Al(CH3)Cl2* → AlCl2* + CH3* on Al/Rh-terminated RhAl(110) by rev-vdW-DF2 => Al-C distance in the transition state (breaking bond) 2.54 Å, magnitude of the transition state's imaginary frequency (rigid slab) 68 cm-1, net Bader charge on the adsorbate in the transition state 0.16 e, zero-point correction to the forward barrier 0.00 eV
reaction Al(CH3CH(CH2)CH3)2(Cp)* → Al(CH3CH(CH2)CH3)(Cp)* + CH3CH(CH2)CH3* on Al-terminated θ-CuAl2(001) by rev-vdW-DF2 => Al-C distance in the transition state (breaking bond) 2.58 Å, magnitude of the transition state's imaginary frequency (rigid slab) 53 cm-1, net Bader charge on the adsorbate in the transition state -1.23 e, zero-point correction to the forward barrier 0.03 eV